Simulation summary

When an In atom (bonded to 5 O; 3.21 Å from the defect) at an O vacancy (charge 0; the missing O was bonded to 1 In and 2 Ga; nearest metals In at 1.5 Å, Ga at 1.9 Å, In at 3.2 Å, Ga at 3.2 Å and Ga at 3.4 Å) in amorphous indium gallium oxide with an atomic In:Ga ratio of 2:1 is calculated with HSE06 on r2SCAN geometries (remark: such values missed their lab check, which had only other elements; a learned potential made the glass; includes a lasting rearrangement of the glass), the quadrupole coupling C_Q of ¹¹⁵In is -214 MHz.

We ran r²SCAN on a nitrogen dangling bond with three Ga neighbours plus an added H atom, near the interface of Si₃N₄ grown on the polar faces of GaN (1.0 Å into the GaN from interface 2, the N face, (000-1), of GaN against Si3N4) (remark: one site in one model; a lower structure may be missing; not checked against measurements) and found that its passivation reaction energy (negative if exothermic) exchanging atoms with H2 molecules (Fermi level at mid-gap of GaN) is -2.02 eV.